Calculated properties

Compound	Space group	Theory	Computed direct gap E_g,dir [eV]
Th2N2Te	I4/mmm	DFT-LDA	1.456